aqueous-phase oxidation of GaCl2(H2O)-SbH2 (a model cluster for GaSb) with H2O2 at the Ga-Sb bond, multistep oxidation in 1 M etchant with 3 extra explicit solvent waters by r2SCAN-D4/SMD//B3LYP-D4 (remark: this method missed its lab check; the change with temperature is unreliable; B3LYP-D4 and ωB97M-V disagree, so the saddle may be misplaced; the metal has fewer neighbors than in many solids, so may react far more easily than its film; the metal may hold too few waters; ωB97M-V's barriers on metals are below measured ones) → lg(k/s⁻¹) per bond from Eyring theory at 80 °C and c(etchant) = 1 mol/L 4.1
the aqueous cleavage of the Si-C bond of Si(OH)3-CH2SiH3 (a cluster model of SiC or SiCO) by HF2⁻, no further explicit waters, etchant at 1 mol/L, associative path by ωB97M-V/C-PCM//B3LYP-D4 (remark: this method missed its lab check; the change with temperature is unreliable; B3LYP-D4 and ωB97M-V disagree, so the saddle may be misplaced; with so few waters the separated reactants lie too high, so the etchant seems too reactive) → lg(k/s⁻¹) per bond from Eyring theory at 80 °C and c(etchant) = 1 mol/L -6.2
breaking of the In-O bond in a cluster model of In2O3, In(OH)F(H2O)-OIn(OH)2(H2O), by aqueous H2O2 along a pathway that preserves the latter's O-O bond, 3 additional explicit water molecules, 1 M etchant, pathway in which the metal first binds the incoming group by PBE0-D3(BJ)/SMD//B3LYP-D4 (remark: this method missed its lab check; the change with temperature is unreliable; the metal has fewer neighbors than in many solids, so may react far more easily than its film; the metal may hold too few waters; ωB97M-V's barriers on metals are below measured ones; forms with a further bridge, which can be much lower, were left out) → lg(k/s⁻¹) per bond from Eyring theory at 80 °C and c(etchant) = 1 mol/L 6.2
Si-Ge bond breaking by OH⁻(aq) in SiGe modeled as a SiH3-GeH3 cluster, explicit solvation by 3 further H2O, 1 mol dm⁻³ etchant, by an associative mechanism by PBE0-D3(BJ)/SMD//B3LYP-D4 (remark: this method missed its lab check; the change with temperature is unreliable; ωB97M-V's barriers for Ge and SiGe are far above those from measured etch rates) → lg(k/s⁻¹) per bond from Eyring theory at 80 °C and c(etchant) = 1 mol/L 3.1